Calculated properties

amorphous In-Ga mixed oxide with a molar In-to-Ga ratio of 1:5, O atom (bonded to 3 Ga; 2.64 Å from the defect) at interstitial H (charge +1; as a hydroxyl; nearest metals Ga at 2.5 Å, Ga at 2.6 Å, In at 2.7 Å, Ga at 3.2 Å and Ga at 3.4 Å) by LAK on r²SCAN geometries (remark: such values missed their lab check; a learned potential made the glass; includes a lasting rearrangement of the glass) => ¹⁷O quadrupole coupling constant (C_Q) 6.65 MHz
amorphous InGaZnO_x (In/Ga/Zn molar ratio 10/1/1), O atom (bonded to 2 In and 1 Zn; 3.46 Å from the defect) at an O vacancy holding two H (charge 0; as two H on metals; the missing O was bonded to 2 In and 1 Ga; nearest metals In at 1.8 Å, In at 2.1 Å, Ga at 2.9 Å, In at 3.2 Å and In at 3.5 Å) by HSE06 on r²SCAN geometries (remark: such values missed their lab check; a learned potential made the glass) => ¹⁷O quadrupole coupling constant (C_Q) 4.46 MHz
amorphous InGaZnO_x (In/Ga/Zn molar ratio 1/3/6), O atom (bonded to 2 Ga and 2 Zn; to 1 Ga and 2 Zn without the defect; 3.21 Å from the defect) at interstitial H (charge -1; as a hydroxyl; nearest metals Zn at 2.2 Å, Zn at 2.4 Å, Ga at 2.4 Å, Zn at 2.7 Å and Zn at 2.8 Å) by LAK on r²SCAN geometries (remark: such values missed their lab check; a learned potential made the glass; metals trap two of the electrons, and in HSE06 such forms are almost never as stable as charge +1; includes a lasting rearrangement of the glass) => ¹⁷O quadrupole coupling constant (C_Q) 1.30 MHz
amorphous InGaZnO_x (In/Ga/Zn molar ratio 2/3/1), O atom (bonded to 2 In and 1 Ga; 3.02 Å from the defect) at an O vacancy (charge 0; the missing O was bonded to 3 In; nearest metals In at 1.4 Å, In at 2.1 Å, In at 2.2 Å, Ga at 3.1 Å and Zn at 3.3 Å) by DFT-r2SCAN (remark: such values missed their lab check; a learned potential made the glass) => ¹⁷O quadrupole coupling constant (C_Q) 6.26 MHz, η (EFG) 0.23
amorphous Ga-Zn mixed oxide with a molar Ga-to-Zn ratio of 5:1, O atom (bonded to 3 Ga at 1.91 to 1.98 Å), melt-quench model no. 8, without defects by r²SCAN with semicore states (remark: such values missed their lab check; a learned potential made the glass) => ¹⁷O quadrupole coupling constant (C_Q) 5.92 MHz
amorphous InGaZnO_x (In/Ga/Zn molar ratio 1/1/4), O atom (bonded to 1 In, 1 Ga and 1 Zn; 3.15 Å from the defect) at an O vacancy (charge +2; the missing O was bonded to 2 In and 2 Zn; nearest metals Zn at 2.2 Å, Zn at 2.2 Å, Ga at 2.7 Å, In at 2.8 Å and In at 2.9 Å) by LAK on r²SCAN geometries (remark: such values missed their lab check; a learned potential made the glass) => ¹⁷O quadrupole coupling constant (C_Q) 3.09 MHz
amorphous Ga-Zn oxide (Ga:Zn = 2:1), O atom (bonded to 1 Ga and 2 Zn; 3.13 Å from the defect) at interstitial H (charge -1; as a hydroxyl; nearest metals Zn at 2.4 Å, Ga at 2.4 Å, Ga at 2.4 Å, Zn at 2.5 Å and Ga at 2.6 Å) by HSE06 on r²SCAN geometries (remark: such values missed their lab check; a learned potential made the glass; metals trap two of the electrons; includes a lasting rearrangement of the glass) => ¹⁷O quadrupole coupling constant (C_Q) 3.62 MHz
InGaZnO4 in a low-density amorphous state at 5.24 g/cm³, O atom (neighbours Ga at 1.82 Å (which has 4 O), In at 2.16 Å (5 O), In at 2.19 Å (6 O); 3.47 Å from the defect) at an O vacancy with one H 2.3 Å away (charge +1; as H on metal; the missing O was bonded to 1 In, 1 Ga and 1 Zn; the metals nearest to the vacant site are In at 2.1 Å, Zn at 2.4 Å, Ga at 3.3 Å, In at 3.5 Å and Zn at 3.7 Å) by HSE06 on r²SCAN geometries (remark: such values missed their lab check; a learned potential made the glass; includes a lasting rearrangement of the glass; the sign means little, as η is near 1) => ¹⁷O quadrupole coupling constant (C_Q) 4.53 MHz, η (EFG) 0.98
amorphous In-Zn mixed oxide with a molar In-to-Zn ratio of 1:3, O atom (bonded to 1 In and 3 Zn; 3.01 Å from the defect) at an O vacancy holding one H (charge +1; as H on metal; the missing O was bonded to 4 Zn; nearest metals Zn at 1.9 Å, Zn at 2.0 Å, Zn at 2.1 Å, Zn at 2.7 Å and Zn at 3.4 Å) by DFT-r2SCAN (remark: such values missed their lab check; a learned potential made the glass) => ¹⁷O quadrupole coupling constant (C_Q) -1.91 MHz, η (EFG) 0.81
amorphous InGaZnO_x (In/Ga/Zn molar ratio 3/2/1), O atom (bonded to 2 In and 1 Ga; 2.32 Å from the defect) at interstitial H (charge -1; as H on metal; nearest metals Ga at 1.7 Å, Zn at 1.7 Å, Ga at 2.4 Å, In at 2.9 Å and In at 2.9 Å) by HSE06 on r²SCAN geometries (remark: such values missed their lab check; a learned potential made the glass; usually not the lowest form at this charge) => ¹⁷O quadrupole coupling constant (C_Q) 5.86 MHz
amorphous In-Zn oxide (In:Zn = 1:5), O atom (bonded to 2 In and 2 Zn; 3.33 Å from the defect) at interstitial H (charge +1; as a hydroxyl; nearest metals Zn at 2.4 Å, Zn at 2.6 Å, Zn at 2.6 Å, Zn at 2.8 Å and Zn at 2.9 Å) by DFT-r2SCAN (remark: such values missed their lab check; a learned potential made the glass; includes a lasting rearrangement of the glass) => ¹⁷O quadrupole coupling constant (C_Q) -1.90 MHz, η (EFG) 0.47
amorphous In-Zn mixed oxide with a molar In-to-Zn ratio of 2:1, O atom (bonded to 2 In and 2 Zn; to 3 In and 1 Zn without the defect; 2.08 Å from the defect) at an O vacancy (charge +2; the missing O was bonded to 2 In and 1 Zn; nearest metals Zn at 1.5 Å, In at 2.1 Å, Zn at 2.7 Å, In at 2.9 Å and Zn at 3.1 Å) by LAK on r²SCAN geometries (remark: such values missed their lab check; a learned potential made the glass) => ¹⁷O quadrupole coupling constant (C_Q) 3.41 MHz